formula  symmetry  theory  result
K2PbCoO4  I-4  r²SCAN+U  conduction-band effective mass parallel to the ab plane 0.49 mₑ; electron effective mass along c 0.24 mₑ
PmAg<sub>2</sub>PuO<sub>6</sub>  R-3  r2SCAN  conduction-band effective mass parallel to the ab plane 18 mₑ; electron effective mass along c 33 mₑ
K<sub>3</sub>Cm(PO<sub>4</sub>)<sub>2</sub>  P2<sub>1</sub>/m  r2SCAN  effective electron mass in the b direction 41 mₑ
SrMnO3  C2221  r²SCAN+U  electron effective mass along c 2.3 mₑ; electron effective mass along a 4.2 mₑ; effective electron mass in the b direction 4.3 mₑ
CuHg<sub>2</sub>BS<sub>4</sub>  I-4  r2SCAN  conduction-band effective mass parallel to the ab plane 0.11 mₑ; electron effective mass along c 0.19 mₑ
Cd2SiAs4  Pnma  r2SCAN  effective electron mass in the b direction 0.20 mₑ; electron effective mass along c 0.43 mₑ; electron effective mass along a 0.57 mₑ
C<sub>10</sub>H<sub>6</sub>N<sub>4</sub>O<sub>4</sub>  P2<sub>1</sub>/c  r²SCAN+rVV10  effective electron mass in the b direction 1.6 mₑ; electron effective mass along a 3.0 mₑ
Sr<sub>7</sub>CaPd<sub>2</sub>O<sub>12</sub>  R32  r2SCAN  conduction-band effective mass parallel to the ab plane 3.8 mₑ; electron effective mass along c 4.4 mₑ
C<sub>7</sub>H<sub>4</sub>Cl<sub>2</sub>N<sub>4</sub>  P2<sub>1</sub>/c  r²SCAN+rVV10  electron mass 17° off the ab-plane normal 1.7 mₑ; effective electron mass in the b direction 2.6 mₑ; conduction-band effective mass at 17° from the a axis 3.6 mₑ
AlH5  P2/m  r²SCAN+rVV10  electron effective mass along a 0.24 mₑ; effective electron mass in the b direction 0.33 mₑ; out-of-plane (⊥ ab) electron effective mass m* 16 mₑ
Sc2Pt2SbAs  Pm  r2SCAN  m<sub>e</sub>* at 7° from [10−1] 0.076 mₑ; effective electron mass in the b direction 0.078 mₑ; m<sub>e</sub>* at 7° from [101] 0.079 mₑ
NaBaMoF6  P312  r²SCAN+U  conduction-band effective mass parallel to the ab plane 0.57 mₑ; electron effective mass along c 0.58 mₑ
Ag<sub>2</sub>F<sub>3</sub>  C2/c  r2SCAN  electron eff. mass (11° off the (100) normal) 1.1 mₑ; effective electron mass in the b direction 4.0 mₑ; electron effective mass along a direction 11° from [001] 7.7 mₑ
PmGdO<sub>2</sub>I<sub>2</sub>  P4mm  r²SCAN+rVV10  electron effective mass along c 39 mₑ
K<sub>4</sub>PtAs<sub>2</sub>  R-3m  r²SCAN+rVV10  conduction-band effective mass parallel to the ab plane 1.3 mₑ; electron effective mass along c 2.5 mₑ
KSmMgCl<sub>6</sub>  P-31c  r²SCAN+rVV10  conduction-band effective mass parallel to the ab plane 2.1 mₑ; electron effective mass along c 7.9 mₑ
CoMn<sub>2</sub>(PO<sub>4</sub>)<sub>3</sub>  P-1  r²SCAN+U  m<sub>e</sub>* at 4° from [1−10] 0.84 mₑ; m<sub>e</sub>* at 3° from [110] 0.95 mₑ
MgTe<sub>2</sub>F<sub>10</sub>  Ibam  r²SCAN+rVV10  electron effective mass along a 1.3 mₑ; electron effective mass along c 1.5 mₑ; effective electron mass in the b direction 2.1 mₑ
C<sub>22</sub>H<sub>36</sub>CuN<sub>6</sub>O<sub>12</sub>  P-1  r²SCAN+rVV10  effective electron mass in the b direction 8.0 mₑ
KTaV<sub>2</sub>O<sub>8</sub>  Pnma  r2SCAN  effective electron mass in the b direction 2.4 mₑ; electron effective mass along c 3.0 mₑ; electron effective mass along a 6.4 mₑ
Dy(HCO<sub>2</sub>)<sub>3</sub>  R3m  r2SCAN  conduction-band effective mass parallel to the ab plane 1.2 mₑ; electron effective mass along c 1.6 mₑ
AlCr<sub>2</sub>VS<sub>6</sub>  R3  r2SCAN  conduction-band effective mass parallel to the ab plane 3.3 mₑ; electron effective mass along c 5.4 mₑ
Cs3Ca2PuO6  C2/m  r2SCAN  electron effective mass along a 6.5 mₑ; effective electron mass in the b direction 6.7 mₑ
RbIO<sub>2</sub>F<sub>2</sub>  Pca2<sub>1</sub>  r2SCAN  electron effective mass along a 1.0 mₑ; electron effective mass along c 1.6 mₑ; effective electron mass in the b direction 4.7 mₑ